Computed values

PBEsol predicts that MgFeNi2C (P4/mmm) (-1% uniaxial strain along [100]) has a net magnetic moment of 0.02 μB/atom.
r2SCAN gives PbCdSnS<sub>3</sub> (P3m1) a formation energy of -0.58 eV/atom.
r2SCAN gives KCu<sub>3</sub>O<sub>2</sub> (P2) a lowest optical phonon at the zone centre (negative if imaginary) of 44.90 cm⁻¹.
WC gives AlB<sub>4</sub>N<sub>5</sub> (R3m) (remark: doubtful: it includes the strain energy of another functional's geometry) a formation energy of -1.38 eV/atom.
SevenNet-0 (machine-learned potential) predicts that PbRuTeO<sub>6</sub> (P312) (+1% biaxial strain in the (0001) plane) (remark: without LO-TO splitting) has a highest zone-center phonon frequency of 556 cm-1.
PBEsol gives K<sub>4</sub>NiP<sub>2</sub>S<sub>8</sub> (P-1) a lowest optical phonon at the zone centre (negative if imaginary) of 36.13 cm⁻¹.
r2SCAN+rVV10 gives LaCN<sub>2</sub>I (P2<sub>1</sub>/m) a formation energy of -1.26 eV/atom.
MS0 gives PtCdAg<sub>2</sub> (P4mm) a volume of 16.8 Å³/atom.